Simulation summary

With r2SCAN+rVV10, we obtain for the reaction O-H* + HfCp(NMe2)3 → O-Hf(C5H5)(NMe2)2* + HNMe2 (HfCp(NMe2)3 = (cyclopentadienyl)tris(dimethylamido)hafnium) at a full inhibitor layer of trimethoxy(phenyl)silane (bound by SiPh(OMe)3 + H* → SiC8H11O2* + CH4O; 2.1 per nm²), less one molecule per cell, on amorphous SiO2 surface with an OH density of 4.1 nm⁻² (1.45 nm² cell) (remark: not checked against measurements; one patch of a glass that a learned potential made; the reference layer relaxed to a lower form; the slab has a lower form) an ETS relative to the separated reactants of -0.84 eV, a reaction barrier from the adsorbed state of 0.25 eV, a shift of the transition-state energy by the inhibitor, inhibited less uninhibited surface, each at its best site of 0.76 eV, a reaction energy to the adsorbed products, relative to the separated reactants of -1.71 eV and a reaction energy between isolated reactants and isolated products of -1.43 eV.
With rev-vdW-DF2//r2SCAN+rVV10, we obtain for the reaction N-[C2H6ClSi]* + HfCl4 → N-HfCl3* + [C2H6ClSi]Cl at a full inhibitor layer of dichlorodimethylsilane (bound by SiMe2Cl2 + H* → SiC2H6Cl* + HCl; 2.6 per nm²) on amorphous Si3N4 with 4.3 NH2 and 4.3 NH per nm² (1.16 nm² cell) (remark: not checked against measurements; a higher saddle may lie on the way; its edge-sharing tetrahedra may be unusually reactive; one patch of a glass that a learned potential made; the slab has a lower form) an ETS relative to the separated reactants of 2.61 eV and a reaction barrier from the adsorbed state of 3.13 eV.